Calculated properties

Pd3Ca2Si2 (space group #12) by DFT-r2SCAN -> avg. Bader vol. (Ca) 14.0 Å3, avg. Bader vol. (Pd) 22.5 Å3, avg. Bader vol. (Si) 18.9 Å3
Sc2BaTe4 (space group #63) by r2SCAN+rVV10 -> a-axis electron effective mass 0.29 m0, conduction-band effective mass along b 0.68 m0, c-axis electron effective mass 0.99 m0
RuCoMnTa (space group #216) by DFT-r2SCAN -> DOS at the Fermi level (SOC included) 0.24 per eV per atom, atomization energy per atom with SOC 5.69 eV/atom
PaGaTl2F8 (space group #119) by DFT-r2SCAN -> electron DOS mass mde 30 m0, effective density of states for electrons at room temperature 4.2e+21 cm^-3, energy of the next conduction band above the lowest one 0.00 eV, effective mass (holes) 2.4 m0, m*_DOS,h 4.0 m0, effective valence band density of states (300 K) 2e+20 cm^-3
Zn2AuZr (space group #216) by DFT-r2SCAN -> DOS at the Fermi level (SOC included) 0.32 per eV per atom
W3TiCs2O12 (space group #166) by DFT-r2SCAN -> principal EFG component Vzz at the Cs site 0.77 ×10²¹ V/m², asymmetry parameter of the electric field gradient at Cs 0.00, unsigned quadrupole coupling constant (QCC) of Cs 0.064 MHz, Cs NQR frequency ν_NQR (highest line) 0.014 MHz, principal EFG component Vzz at the Ti site -1.47 ×10²¹ V/m², asymmetry parameter of the electric field gradient at Ti 0.00
C11H18O3S2 (space group #5) by r2SCAN+rVV10 -> avg. Bader vol. (C) 7.7 Å3, avg. Bader vol. (H) 6.5 Å3, avg. Bader vol. (O) 14.9 Å3, avg. Bader vol. (S) 26.1 Å3
Pt2SeS (space group P-4m2) by r2SCAN shifted to the HSE06 gap -> refractive index perpendicular to the c axis at 589 nm 3.55, index of refraction along c at a wavelength of 589 nm 4.70
Y4Te3Se4 (space group #12) by r2SCAN + SOC -> energy separation of the spin-split valence bands 0.00 meV, valence-band spin-splitting strength αv 0.00 eV Å, conduction band spin-splitting energy 0.00 meV, spin-splitting parameter α of the conduction band 0.00 eV Å
MnNa3Br6 (space group #15) by r2SCAN+U+rVV10 -> electron band mass 3.20 m0
Zn2Pt7Sr3 (space group #166) by DFT-r2SCAN -> cell volume per atom 19.1 Å^3/atom
Cs2CuICl6 (space group I4/mmm) by DFT-HSE06 -> calculated Eg 0.73 eV
Sn2Mg6La (space group #123) by DFT-r2SCAN -> density of electronic states at εF 0.35 per eV per atom
Al4RhCoY2 (space group #38) by DFT-r2SCAN -> Al 3p electron count per atom (filled states) 2.2, normalized first moment of the occupied Al 3p projected density of states about EF -2.84 eV
Ga5Co11Mn4 (space group #166) by DFT-r2SCAN -> Mn 3d electron count per atom (filled states) 5.7, normalized first moment of the occupied Mn 3d projected density of states about EF -2.29 eV, Co 3d electron count per atom (filled states) 7.9, normalized first moment of the occupied Co 3d projected density of states about EF -2.03 eV, Ga 4s electron count per atom (filled states) 1.3, normalized first moment of the occupied Ga 4s projected density of states about EF -7.61 eV
PaOSCl (space group #160) by r2SCAN+rVV10 -> electron DOS mass mde 16 m0, effective density of states for electrons at room temperature 1.6e+21 cm^-3, energy of the next conduction band above the lowest one 0.07 eV, effective mass (holes) 3.1 m0, m*_DOS,h 6.6 m0, effective valence band density of states (300 K) 4.3e+20 cm^-3
ZnNiZrSc (space group #216) by DFT-r2SCAN -> Zn 3d electron count per atom (filled states) 9.9, normalized first moment of the occupied Zn 3d projected density of states about EF -7.48 eV
CsKCuBr4 (space group P21/m) by DFT-HSE06 -> calculated Eg 1.55 eV
Al3Ag (space group #13) by DFT-r2SCAN -> bandwidth of hyperbolic dispersion 0.00 eV, average interband ε₂ between 800 and 2500 nm 63
In2S3 (space group #12) by DFT-r2SCAN -> Pugh's ductility index (B/G) 1.58, longitudinal sound velocity 4.37 km s⁻¹, transverse wave speed cT 2.56 km s⁻¹, average sound velocity 2.84 km s⁻¹, θ_Debye 296 K, κ_min 0.65 W/m-K
NpLi7S6 (space group #146), 237Np Mössbauer resonance by DFT-r2SCAN -> Np isomer shift relative to NpAl2 -21 mm/s
RhAuSn4 (space group Pbam) by DFT-r2SCAN -> bare Drude plasma energy 3.87 eV, unscreened plasma energy (minimum over polarisation directions) 3.80 eV, energy of the lowest plasmon mode 14.29 eV, −ε1/ε2 at 633 nm 0.11, αs (opaque sample) 35 %, visible light transmittance of a 10 nm film 14 %
SnTaTiC (space group #187) by DFT-r2SCAN -> interband ε2 at 0.5 eV 49, interband ε2 at 0.75 eV 48, interband ε2 at 1 eV 38, interband ε2 at 1.25 eV 21, interband ε2 at 1.5 eV 17, interband ε2 at 2 eV 14
C34H31NO2 (space group #1) by r2SCAN+rVV10 -> N 2p electron count per atom (filled states) 3.6, band center ε_2p − E_VBM of occupied N states -3.38 eV